Computed values

The (1 1 0) surface plane of galena (PbS) (16.7 Å slab) was studied in HSE06@PBE, where its calculated lowest direct bandgap equals 1.357 eV. Measurements on bulk PbS (rocksalt, Fm-3m) find a smallest direct gap of 0.41 eV (300 K, direct). N substituting for O (site 1 of 4) in ScTaO4 [Pc] (12.5% N) was studied in WC, where its calculated maximum bandgap in the neighbourhood of the Fermi energy equals 1.406 eV and its calculated E_gap (HOMO-LUMO) equals 0.133 eV. Within rev-vdW-DF2, α-MoB2(11-20) surface (4.5 Å slab) is found to have a work function Φ of 5.40 eV. Within GGA-PBE, the (111) surface of PtCu3 [Pm-3m] (4.3 Å film) is found to have a work function Φ of 5.05 eV.